Computed values

Crystal & Space group & System & Functional & Remark & Result \\
\hline
Ge(100)-2×1 saturated with one SH and one H per dimer (SH groups aligned on one side of the row) & - & band of the bend of SH bonded to Ge (the lower in wavenumber of 2 such; one mode per cell) at the reacting site before the step S-H* + HfCl4 → S-HfCl3* + HCl, 1.3 nm² cell & PBEsol & not checked against measurements; rough, from few k-points & infrared intensity (per cell, summed over both in-plane directions) 60 km/mol \\
In₂O₃ in the amorphous state & - & In atom (bonded to 6 O; 3.85 Å from the defect) at an O vacancy with one H 3.3 Å away (charge -1; as H on metal; the missing O was bonded to 3 In; the metals nearest to the vacant site are In at 1.4 Å, In at 1.9 Å, In at 2.3 Å, In at 3.1 Å and In at 3.8 Å) & r²SCAN & such values missed their lab check, which had only other elements; a learned potential made the glass; metals trap two of the electrons, and in HSE06 such forms are almost never as stable as charge +1 & quadrupole coupling C_Q of ¹¹⁵In -288 MHz; field-gradient asymmetry η 0.89 \\
amorphous Ta2O5 with 4.7 OH per nm² & - & O atom (in C6H19N3OTa; bonded to H and Ta; accepting an H bond from O, donating an H bond to O) of the adsorbed product of the step O-Ta(NMe2)4* + H2O → O-Ta(NMe2)3(OH)* + HNMe2 (earlier: Ta(NMe2)5 binds at O-H and loses NMe2 as HNMe2), coverage 0.79 per nm² & PBEsol ΔSCF on r²SCAN+rVV10 geometries & its lab check passed, but had no case like this; one small patch, and a learned potential made the glass; the surface is metastable, as it has a lower form; the product may have lower forms & core-level O 1s binding energy (from the vacuum level of the adsorbate-free surface, calibrated to one measured line) 535.97 eV; core-level O 1s binding-energy shift (relative to the substrate's own line) 0.62 eV \\
reactant complex of the gas-phase ligand exchange Sb(N(CH3)2)3 + Zn(C2H5)2 → Sb(N(CH3)2)2(C2H5) + Zn(N(CH3)2)(C2H5) & - & singlet & ωB97X-D3(BJ) & - & Sb-N distance (bond that the reaction breaks) 2.04 Å; Sb-N Mayer bond order (bond that the reaction breaks) 0.79; Zn-C distance (bond that the reaction breaks) 2.01 Å; Zn-C Mayer bond order (bond that the reaction breaks) 0.97; Sb-C distance (bond that the reaction forms) 3.52 Å; Sb-C Mayer bond order (bond that the reaction forms) 0.03 \\
decomposition of SiBr₂Cl* to SiBrCl* and Br* on the Sc/Si-terminated (010) surface of ScSi indexed with c < a < b & - & - & r²SCAN+rVV10//rev-vdW-DF2 & not checked against measurements & reaction energy (each species adsorbed separately) -1.34 eV \\
GaAl₃P₄ & No. 215 & P-site B (B_P), an ordered alloy & HSE06 & - & emission width at 300 K (electron capture at charge -1) 0.36 eV \\
gaseous HfF(NH2) & - & name: amidofluorohafnium & binary-encounter-Bethe (BEB) theory on G0W0 levels//ωB97X-D3(BJ) & not checked against measurements; the spin-orbit correction may lower a closed shell slightly too much & total electron-impact ionization cross section at 8 eV 0.470 Å²; total electron-impact ionization cross section at 10 eV 1.35 Å²; total electron-impact ionization cross section at 12 eV 2.20 Å²; total electron-impact ionization cross section at 15 eV 3.35 Å²; total electron-impact ionization cross section at 20 eV 5.24 Å²; total electron-impact ionization cross section at 30 eV 7.51 Å² \\
adsorbed COOH on Mo(321) with preadsorbed C₆H₆ at 1.2 per nm² & - & 1.67 nm² cell & RPBE//rev-vdW-DF2 & the same calculation in rev-vdW-DF2 missed its lab check on clean surfaces; the clean surface's cell may differ in width & change in adsorption energy from the clean surface (positive if weaker) 0.08 eV \\